Calculated properties

r²SCAN gives amorphous ZrTiSi (atomic ratio Zr:Ti:Si = 50:19:31) (remark: a learned potential made the glass; not converged) a Seebeck coefficient (300 K) of -0.3 μV K⁻¹.

r2SCAN+rVV10 gives amorphous GeSbTeSe (atomic ratio Ge:Sb:Te:Se = 34:13:23:30) (remark: a learned potential made the glass; its conductivities tend to be high) a minimum thermal conductivity at 300 K (Cahill-Pohl model) of 0.29 W m⁻¹ K⁻¹, a high-temperature k_min from the Cahill model of 0.30 W m⁻¹ K⁻¹, a speed of sound (longitudinal) of 2.48 km s⁻¹ and a transverse speed of sound of 1.36 km s⁻¹.

r2SCAN+rVV10 gives amorphous As50P9Sb9S32 (remark: a learned potential made the glass; this method failed its lab check; its conductivities tend to be low) an Allen-Feldman thermal conductivity at 100 K of 0.145 W m⁻¹ K⁻¹, an Allen-Feldman thermal conductivity at 150 K of 0.156 W m⁻¹ K⁻¹, an Allen-Feldman thermal conductivity at 200 K of 0.160 W m⁻¹ K⁻¹, an Allen-Feldman thermal conductivity at 250 K of 0.163 W m⁻¹ K⁻¹, an Allen-Feldman thermal conductivity at 400 K of 0.166 W m⁻¹ K⁻¹ and an Allen-Feldman thermal conductivity at 500 K of 0.167 W m⁻¹ K⁻¹.

r²SCAN gives amorphous Pb14Te86 oxide (remark: a learned potential made the glass) an εs of 23.417.